Simulation summary

When Hf4InGaC2 in No. 166 (1/1 SL) is calculated with PET-MAD-S 1.6 (machine-learned potential), the bulk modulus B0 is 122 GPa.